Simulation summary

tetragonal ordered PdGe₀.₅Si₀.₅ in #99 / PET-MAD-S 1.6 (machine-learned potential) / Hill-averaged shear modulus GH: 45.12 GPa / Hill Young's modulus EH: 121.0 GPa / Poisson's ratio νH in the Hill approximation: 0.341
In3P2As in Cm / GFN1-xTB (tight binding) / Hill-averaged shear modulus GH: 21.17 GPa / Hill Young's modulus EH: 57.05 GPa / Poisson's ratio νH in the Hill approximation: 0.347 / empirically estimated Vickers hardness: 3.197 GPa / longitudinal wave speed cL in a polycrystal: 4.286 km/s / S-wave velocity of the polycrystalline material: 2.072 km/s
K2CaCl4 in C2/m / DFT (PBEsol) / Hill-averaged shear modulus GH: 9.59 GPa / Hill Young's modulus EH: 24.15 GPa / Poisson's ratio νH in the Hill approximation: 0.260 / longitudinal wave speed cL in a polycrystal: 3.677 km/s / S-wave velocity of the polycrystalline material: 2.095 km/s
tetragonal Ba₃S₆Ti₂ in #139 / PET-OMat-S (machine-learned potential) / Hill-averaged shear modulus GH: 24.66 GPa / Hill Young's modulus EH: 63.14 GPa / elastic stiffness constant C11: 85.06 GPa / elastic stiffness constant C12: 43.32 GPa / elastic stiffness constant C13: 24.48 GPa / elastic stiffness constant C33: 79.73 GPa
orthorhombic ordered Ge₀.₅Si₀.₅O₂ in #20 / DFT (PBEsol) / Hill-averaged shear modulus GH: 29.88 GPa / Hill Young's modulus EH: 55.30 GPa / ω_max(Γ) of the simulation cell: 1094 1/cm / Poisson's ratio νH in the Hill approximation: -0.074 / longitudinal wave speed cL in a polycrystal: 4.236 km/s / S-wave velocity of the polycrystalline material: 3.098 km/s
monoclinic AcNaSe₂Sr₂Te₂ in #10 / DFT (PBEsol) / Hill-averaged shear modulus GH: 22.53 GPa / Hill Young's modulus EH: 56.65 GPa / ω_max(Γ) of the simulation cell: 176.2 1/cm / formation energy referenced to the P2/m phases of NaSr₂AcTe₄ and NaSr₂AcSe₄: 9.509 meV atom⁻¹ / Poisson's ratio νH in the Hill approximation: 0.257 / longitudinal wave speed cL in a polycrystal: 3.592 km/s
orthorhombic Mg₄S₃Se₂Sn in #44 / PET-OMAD-S (machine-learned potential) / Hill-averaged shear modulus GH: 39.71 GPa / Hill Young's modulus EH: 98.96 GPa / Poisson's ratio νH in the Hill approximation: 0.246 / longitudinal wave speed cL in a polycrystal: 5.475 km/s / S-wave velocity of the polycrystalline material: 3.178 km/s / ΘD (elastic): 387.8 K
tetragonal Fe₂MnNZn in #123 / PET-OMat-S (machine-learned potential) / Hill-averaged shear modulus GH: 59.61 GPa / Hill Young's modulus EH: 148.4 GPa / elastic stiffness constant C11: 214.7 GPa / elastic stiffness constant C12: 64.37 GPa / elastic stiffness constant C13: 42.06 GPa / elastic stiffness constant C33: 160.2 GPa
trigonal Ag₂LaSi₂Sr in #164 / SevenNet-0 (machine-learned potential) / Hill-averaged shear modulus GH: 19.21 GPa / Hill Young's modulus EH: 51.25 GPa / elastic stiffness constant C11: 90.32 GPa / elastic stiffness constant C12: 45.17 GPa / elastic stiffness constant C13: 40.89 GPa / elastic stiffness constant C33: 51.66 GPa
tetragonal BInNiRh₂ in #123 / MACE-MPA-0 (machine-learned potential) / Hill-averaged shear modulus GH: 69.13 GPa / Hill Young's modulus EH: 183.1 GPa / elastic stiffness constant C11: 321.3 GPa / elastic stiffness constant C12: 112.3 GPa / elastic stiffness constant C13: 105.6 GPa / elastic stiffness constant C33: 278.2 GPa
trigonal BaBiO₆Sb in #149 / PET-MAD-S 1.6+D3(BJ) (machine-learned potential) / Hill-averaged shear modulus GH: 36.32 GPa / Hill Young's modulus EH: 95.76 GPa / elastic stiffness constant C11: 188.0 GPa / elastic stiffness constant C12: 97.66 GPa / elastic stiffness constant C13: 48.29 GPa / elastic stiffness constant C33: 96.46 GPa
hexagonal CMoNZr in #174 / MACE-MPA-0 (machine-learned potential) / Hill-averaged shear modulus GH: 61.77 GPa / Hill Young's modulus EH: 169.9 GPa / elastic stiffness constant C11: 270.8 GPa / elastic stiffness constant C12: 195.7 GPa / elastic stiffness constant C13: 182.9 GPa / elastic stiffness constant C33: 409.3 GPa
tetragonal Cu₂Sc₃Zr in #123 / PET-OMat-S (machine-learned potential) / Hill-averaged shear modulus GH: 37.66 GPa / Hill Young's modulus EH: 97.33 GPa / elastic stiffness constant C11: 118.3 GPa / elastic stiffness constant C12: 54.41 GPa / elastic stiffness constant C13: 62.83 GPa / elastic stiffness constant C33: 105.8 GPa
rhombohedral GdO₂Sc in #166 / DFT (r2SCAN) / Hill-averaged shear modulus GH: 54.08 GPa / Hill Young's modulus EH: 140.9 GPa / elastic stiffness constant C11: 173.6 GPa / elastic stiffness constant C12: 67.25 GPa / elastic stiffness constant C13: 89.76 GPa / elastic stiffness constant C33: 262.9 GPa
tetragonal Bi₃BrO₄ in #123 / DFT (PBEsol) / Hill-averaged shear modulus GH: 34.89 GPa / Hill Young's modulus EH: 89.29 GPa / elastic stiffness constant C11: 148.2 GPa / elastic stiffness constant C12: 83.56 GPa / elastic stiffness constant C13: 32.69 GPa
hexagonal GaNiY in #194 / DFT (r2SCAN) / Hill-averaged shear modulus GH: 33.25 GPa / Hill Young's modulus EH: 89.28 GPa / elastic stiffness constant C11: 157.9 GPa / elastic stiffness constant C12: 101.8 GPa / elastic stiffness constant C13: 74.24 GPa / elastic stiffness constant C33: 92.44 GPa
CsAuMgTe2 in Cmme / MACE-MPA-0 (machine-learned potential) / Hill-averaged shear modulus GH: 6.85 GPa / Hill Young's modulus EH: 18.07 GPa / Poisson's ratio νH in the Hill approximation: 0.318 / longitudinal wave speed cL in a polycrystal: 2.186 km/s / S-wave velocity of the polycrystalline material: 1.129 km/s / ΘD (elastic): 112.3 K
B2 AgSc in #221 / PET-OMAD-S (machine-learned potential) / Hill-averaged shear modulus GH: 32.17 GPa / Hill Young's modulus EH: 85.75 GPa / elastic stiffness constant C11: 107.4 GPa / elastic stiffness constant C12: 74.56 GPa / elastic stiffness constant C44: 50.31 GPa / Poisson's ratio νH in the Hill approximation: 0.333
hexagonal GaGeLa₂Sn₂ in #187 / PET-OMat-S (machine-learned potential) / Hill-averaged shear modulus GH: 10.63 GPa / Hill Young's modulus EH: 29.80 GPa / elastic stiffness constant C11: 66.98 GPa / elastic stiffness constant C12: 64.06 GPa / elastic stiffness constant C13: 30.54 GPa / elastic stiffness constant C33: 76.67 GPa
orthorhombic As₂Ga₅PSb₂ in #44 / DFT (PBEsol) / Hill-averaged shear modulus GH: 38.96 GPa / Hill Young's modulus EH: 96.99 GPa / Poisson's ratio νH in the Hill approximation: 0.245 / empirically estimated Vickers hardness: 5.883 GPa / longitudinal wave speed cL in a polycrystal: 4.670 km/s
hexagonal Au₅Sc in #189 / PET-OMat-S (machine-learned potential) / Hill-averaged shear modulus GH: 21.36 GPa / Hill Young's modulus EH: 60.50 GPa / elastic stiffness constant C11: 157.3 GPa / elastic stiffness constant C12: 117.8 GPa / elastic stiffness constant C13: 94.89 GPa / elastic stiffness constant C33: 153.6 GPa
trigonal As₄Ga₃In₃Sb₂ in #156 / PET-MAD-S 1.6 (machine-learned potential) / Hill-averaged shear modulus GH: 27.83 GPa / Hill Young's modulus EH: 71.18 GPa / elastic stiffness constant C11: 92.98 GPa / elastic stiffness constant C12: 34.42 GPa / elastic stiffness constant C13: 29.60 GPa / elastic stiffness constant C33: 110.2 GPa
Mo5CuAl2 in P-4m2 / EAM (force field) / Hill-averaged shear modulus GH: 78.45 GPa / Hill Young's modulus EH: 206.1 GPa / elastic stiffness constant C11: 323.4 GPa / elastic stiffness constant C12: 112.0 GPa / elastic stiffness constant C13: 113.6 GPa / elastic stiffness constant C33: 333.3 GPa
trigonal Au₂KRbSe₂ in #164 / DFT (PBEsol) / Hill-averaged shear modulus GH: 13.96 GPa / Hill Young's modulus EH: 37.25 GPa / elastic stiffness constant C11: 87.59 GPa / elastic stiffness constant C12: 66.67 GPa / elastic stiffness constant C13: 12.98 GPa / elastic stiffness constant C33: 37.20 GPa
tetragonal ordered Sr₀.₅Ca₀.₅O in #141 / DFT (PBEsol) / Hill-averaged shear modulus GH: 67.03 GPa / Hill Young's modulus EH: 165.3 GPa / elastic stiffness constant C11: 198.2 GPa / elastic stiffness constant C12: 52.10 GPa / elastic stiffness constant C13: 54.70 GPa
BiScS3 in P21/m / MACE-MPA-0 (machine-learned potential) / Hill-averaged shear modulus GH: 13.89 GPa / Hill Young's modulus EH: 36.68 GPa / Poisson's ratio νH in the Hill approximation: 0.320 / longitudinal wave speed cL in a polycrystal: 3.429 km/s / S-wave velocity of the polycrystalline material: 1.764 km/s / ΘD (elastic): 198.4 K
orthorhombic Ge₂Si₃Sn in #44 / PET-OMat-S (machine-learned potential) / Hill-averaged shear modulus GH: 42.66 GPa / Hill Young's modulus EH: 104.7 GPa / Poisson's ratio νH in the Hill approximation: 0.227 / empirically estimated Vickers hardness: 6.441 GPa / longitudinal wave speed cL in a polycrystal: 5.464 km/s / S-wave velocity of the polycrystalline material: 3.248 km/s
rhombohedral CdF₆Ir in #148 / SevenNet-l3i5 (machine-learned potential) / Hill-averaged shear modulus GH: 8.17 GPa / Hill Young's modulus EH: 20.93 GPa / elastic stiffness constant C11: 22.99 GPa / elastic stiffness constant C12: 4.82 GPa / elastic stiffness constant C13: 16.81 GPa / elastic stiffness constant C33: 41.07 GPa
trigonal BiCaO₆P in #149 / MACE-MPA-0 (machine-learned potential) / Hill-averaged shear modulus GH: 50.50 GPa / Hill Young's modulus EH: 130.6 GPa / elastic stiffness constant C11: 248.0 GPa / elastic stiffness constant C12: 124.3 GPa / elastic stiffness constant C13: 51.02 GPa / elastic stiffness constant C33: 111.5 GPa
monoclinic AgAlHg₂S₂Se₂ in #8 / PET-MAD-S 1.6 (machine-learned potential) / Hill-averaged shear modulus GH: 11.72 GPa / Hill Young's modulus EH: 32.10 GPa / Poisson's ratio νH in the Hill approximation: 0.370 / longitudinal wave speed cL in a polycrystal: 3.026 km/s / S-wave velocity of the polycrystalline material: 1.376 km/s / ΘD (elastic): 157.1 K
tetragonal FeNb₁₀Re in #139 / MACE-MPA-0 (machine-learned potential) / Hill-averaged shear modulus GH: 37.31 GPa / Hill Young's modulus EH: 105.5 GPa / elastic stiffness constant C11: 254.7 GPa / elastic stiffness constant C12: 212.1 GPa / elastic stiffness constant C13: 144.0 GPa / elastic stiffness constant C33: 316.1 GPa
monoclinic CdGeK₂S₄ in #5 / PET-OMAD-S+D3(BJ) (machine-learned potential) / Hill-averaged shear modulus GH: 12.02 GPa / Hill Young's modulus EH: 31.49 GPa / Poisson's ratio νH in the Hill approximation: 0.310 / longitudinal wave speed cL in a polycrystal: 3.631 km/s / S-wave velocity of the polycrystalline material: 1.904 km/s / ΘD (elastic): 218.3 K